Simulation summary

Calculations on RbBeBr3 (R3m) with HSE06 hybrid DFT yield a theoretical band gap of 5.30 eV.

With HSE06 hybrid DFT, we obtain for trigonal RbNa(BF₄)₂ (P-3) a theoretical band gap of 10.20 eV.